A vacancy of N in wurtzite GaN in P63mc (charge 0, spin 1/2, about Cs symmetry, nucleus: Ga with 3 N at 1.94 to 2.00 Å, 2.96 Å from the atom with the most spin) was studied in PBEsol on HSE06 geometries, where its quadrupole coupling eQVzz/h of ⁶⁹Ga equals 25.3 MHz and its net spin on the atom (in its Voronoi cell) equals 0.120 electrons. Within PBEsol on HSE06 geometries, N on O's site next to a vacancy of Ga in beta-Ga2O3 in C2/m (charge -1, spin 1/2, on the Ga site with 4 O at a mean 1.84 Å and the O site with 3 Ga at a mean 1.87 Å, about C1 symmetry, nucleus: Ga with 5 O at 1.92 to 2.01 Å and 1 N at 2.12 Å, part of the defect, 2.12 Å from the atom with the most spin) (remark: this charge is never the stable one) is found to have a quadrupole coupling eQVzz/h of ⁶⁹Ga of -20.3 MHz and a net spin on the atom (in its Voronoi cell) of -0.002 electrons. Within PBEsol on HSE06 geometries, Co at the Ga position in InGaZnO4 in P2/m, No. 10 (Ga and Zn ordered in rows, charge +1, spin 3/2, about Cs symmetry, nucleus: Ga with 5 O at 1.86 to 2.14 Å, 3.32 Å from the atom with the most spin, mean of 2 alike) (remark: the ground state is unsure; the sign means little, as η is near 1) is found to have a quadrupole coupling eQVzz/h of ⁶⁹Ga of -9.18 MHz.